Compound  Case  Method  Remark  Result
HfO₂(1̄11) (monoclinic, hydroxylated, 2.3 terminal OH nm⁻² + 2.3 bridging OH nm⁻²)  surface Hf atom (bonded to 7 O, and to F of the adsorbate; 1.9 Å below the adsorbate-free surface's top heavy atom) beside reacted ClF3 (split into ClF2 (on Hf) and F (on Hf)), 0.76 nm⁻² coverage  PBEsol ΔSCF on r2SCAN+rVV10 geometries  its lab check passed, but had no case like this; other products may be lower; less sure for a transition metal in a compound  XPS chemical shift of Hf 4f7/2 from the substrate component 0.56 eV
β-Si₃N₄(0001) slab terminated by 6.0 NH₂ and 6.0 NH per square nanometer of surface  Hf atom (in C9H17HfN2; bonded to 2 N and 5 C, and to N of the surface) of the adsorbed product of the step N-H* + HfCp(NMe2)3 → N-Hf(C5H5)(NMe2)2* + HNMe2, 0.67 nm⁻² coverage  HSE06 ΔSCF on r2SCAN+rVV10 geometries  not checked against measurements; the product may have lower forms; less sure for a transition metal in a compound  shift in Hf 4f7/2 binding energy from that of Hf bound to 3 N and 5 C in tris(dimethylamido)cyclopentadienylhafnium vapour -0.66 eV
bare Ru(0001)  Hf atom (in C6H18HfN3; bonded to 3 N, and to 3 Ru of the surface) of the adsorbed product of the step Hf(NMe2)4 → Hf(NMe2)3* + NMe2*, coverage 0.99 per nm²  RPBE ΔSCF on r2SCAN+rVV10 geometries  not checked against measurements; the product may have lower forms; less sure for a transition metal in a compound  core-level Hf 4f7/2 binding-energy shift (relative to Hf bonded to 4 N in gaseous Hf(NMe2)4, after adding the adsorbate-free surface's work function) -0.34 eV
SiO₂(101) (α-cristobalite, single SiOH: 4.9 nm⁻²)  Hf atom (in C2H7HfO2; bonded to H and 2 O, and to 2 O of the surface) of the adsorbed product of the step O-Hf(OMe)3* → O-HfH(OMe)2* + H2C=O (earlier: Hf(OMe)4 monomer binds at O-H and loses OMe as MeOH), 0.61 nm⁻² coverage  HSE06 ΔSCF on r2SCAN+rVV10 geometries  not checked against measurements; the product may have lower forms; less sure for a transition metal in a compound  core-level Hf 4f7/2 binding-energy shift (relative to Hf bonded to 4 O in gaseous Hf(OMe)4) 0.75 eV